Formula & Space group & Case & Theory & Remark & Photon energy at which the absorption coefficient reaches 1 μm⁻¹ [eV] \\
\hline
LaCu2BS4 & I-42m & gap: HSE06, wavelength: 589, thickness: 500 & r2SCAN with independent particles and HSE06's gap, where absorption reaches 1 per μm & - & 2.23 \\
GePO₂F₅ & C2, monoclinic & gap: HSE06, wavelength: 589, thickness: 500 & r2SCAN with independent particles and HSE06's gap, where absorption reaches 1 per μm & - & 7.56 \\
LaNb3O6 & Cm & gap: HSE06, wavelength: 589, thickness: 500 & r2SCAN with independent particles and HSE06's gap, where absorption reaches 1 per μm & by direct transitions alone, 0.19 eV above the indirect gap & 2.36 \\
LuGeSe$_3$ & R$\bar{3}$ & gap: HSE06, wavelength: 589, thickness: 500 & r2SCAN+rVV10 with independent particles and HSE06's gap, where absorption reaches 1 per μm & by direct transitions alone, 0.10 eV above the indirect gap & 2.18 \\
AgPb$_2$BS$_4$ & I$\bar{4}$2m & gap: HSE06, wavelength: 589, thickness: 500 & r2SCAN+rVV10 with independent particles and HSE06's gap, where absorption reaches 1 per μm & - & 0.63 \\
(C$_4$H$_6$O$_2$)(Br$_2$) & P$\bar{1}$ & gap: HSE06, wavelength: 589, thickness: 500 & r2SCAN+D4 with independent particles and HSE06's gap, where absorption reaches 1 per μm & by direct transitions alone, 0.05 eV above the indirect gap & 3.38 \\
Lu2TaO4(AsO4) & I-4 & gap: HSE06, wavelength: 589, thickness: 500 & r2SCAN with independent particles and HSE06's gap, where absorption reaches 1 per μm & by direct transitions alone, 0.14 eV above the indirect gap & 6.22 \\
Pd$_3$BrCl$_5$ & P$\bar{1}$ & gap: HSE06, wavelength: 2000, thickness: 500 & r2SCAN+rVV10 with independent particles and HSE06's gap, where absorption reaches 1 per μm & by direct transitions alone, 0.51 eV above the indirect gap & 2.66 \\
BaTa$_2$O$_6$ & P$\bar{3}$1m & gap: HSE06, wavelength: 589, thickness: 500 & r2SCAN with independent particles and HSE06's gap, where absorption reaches 1 per μm & by direct transitions alone, 0.26 eV above the indirect gap & 6.23 \\
Cs5Bi3B2S10 & P2/m & gap: HSE06, wavelength: 589, thickness: 500 & r2SCAN+rVV10 with independent particles and HSE06's gap, where absorption reaches 1 per μm & by direct transitions alone, 0.23 eV above the indirect gap & 2.36 \\
NaMg2PBr2 & P-3m1 & gap: G0W0, wavelength: 589, thickness: 500 & r2SCAN+rVV10 with independent particles and G0W0's gap, where absorption reaches 1 per μm & by direct transitions alone, 0.11 eV above the indirect gap & 4.15 \\
BiMnO3 & C2/c & gap: HSE06, wavelength: 589, thickness: 500 & r2SCAN+U with independent particles and HSE06's gap, where absorption reaches 1 per μm & by direct transitions alone, 0.08 eV above the indirect gap & 1.72 \\
LuAlSe$_3$ & Pnma & gap: HSE06, wavelength: 589, thickness: 500 & r2SCAN+rVV10 with independent particles and HSE06's gap, where absorption reaches 1 per μm & 0.35 eV above the gap & 3.10 \\
LiCaC2N & Cm & gap: HSE06, wavelength: 589, thickness: 500 & r2SCAN with independent particles and HSE06's gap, where absorption reaches 1 per μm & by direct transitions alone, 0.30 eV above the indirect gap & 3.52 \\
K2Ga2GeAs4 & Ibam & gap: HSE06, wavelength: 808, thickness: 500 & r2SCAN with independent particles and HSE06's gap, where absorption reaches 1 per μm & 0.90 eV above the gap & 2.12 \\
CaHfPt2Sb2 & P-4m2 & gap: HSE06, wavelength: 589, thickness: 500 & r2SCAN with independent particles and HSE06's gap, where absorption reaches 1 per μm & by direct transitions alone, 0.18 eV above the indirect gap & 1.11 \\